First-principles data

WAs in P63mc, (10-10) surface, 10.5 Å film; revPBE; density of states within about 0.4 eV of the Fermi level: 0.492 states/eV per atom
Pd₅CdAs (palladium cadmium arsenide) in P4/mmm, #123, neutral palladium-on-cadmium antisite defect (PdCd), supercell of 28 atoms; DFT (PBE); density of states within about 0.4 eV of the Fermi level: 0.500 states/eV per atom
FeSe in P63/mmc, (11-20) surface, 7.4 Å film; DFT (r2SCAN); net magnetic moment: 1.64 μB per atom
Ba₃P₄ (barium phosphide) in Fdd2, #43, (010) slab, d_slab = 9.2 Å; DFT (r2SCAN); mean distance to the nearest neighbour: 2.645 Å; distance between the film's outermost nuclei: 7.542 Å; shortest distance between two atoms: 2.218 Å
In₂Al₃As₄Sb in R3m, #160, (11-20) slab, d_slab = 4.2 Å; DFT (PBEsol); ionization potential: 5.36 eV
rocksalt yttrium nitride, (110) slab, d_slab = 10.3 Å; DFT (PBE); electron affinity: 2.29 eV
MgHgSi₂S₅O in P1, #1; DFT (PBE); calculated band gap: 0.79 eV
β-Ge3N4 in P63/m, (0001) surface, 7.7 Å film; DFT (PBE) (remark: doubtful: it includes the strain energy of another functional's geometry); surface energy: 1.94 J/m²
RuO2 in P42/mnm, neutral Ru vacancy, 24-atom cell; DFT (LDA); density of states within about 0.4 eV of the Fermi level: 0.529 states/eV per atom
Ba2ScTaO6 in P4/mmm, N substituting for O (next to 1 Ta), 1 in 24; DFT (PBEsol) (remark: doubtful: it includes the strain energy of another functional's geometry); substitution energy: 5.19 eV
Ti2HfCN2 in Imm2, Mo substituting for Ti (site 1 of 2), 1 in 10; optB88-vdW; density of states within about 0.4 eV of the Fermi level: 0.339 states/eV per atom
Mn (manganese) in Fm-3m, #225; DFT (PBE) (remark: doubtful); density of states within about 0.2 eV of the Fermi level: 1.502 states/eV per atom; mean Fermi velocity: 3.967 10⁵ m/s
Ga₆PAs₅ in Cm, #8, (010) slab, d_slab = 6.1 Å; PBE+D3(BJ); ionization potential: 5.11 eV
β-lead(II) oxide, 2D sheet, 3-layer slab; DFT (r2SCAN); calculated band gap: 2.63 eV [expt.: bulk PbO (massicot, Pbcm): band gap 2.8 eV]
H2ZnO2 in P-3m1, sheet, 4 layers; HSE06@PBE; electron affinity: 1.11 eV
InGa₂N₃ (indium gallium nitride) in Cmc2₁, #36; DFT (PBEsol); volume: 12.6 Å³ per atom